Simulation summary

ZnBi2O6 [C2]
functional: DFT (PBEsol)
⟨dNN⟩ (Bi site, 2-fold coordination): 2.092 Å

Au3AgSn3 [Cm], -1% biaxial strain parallel to (100)
functional: DFT (PBEsol)
mean atomic volume: 21.4 Å³ per atom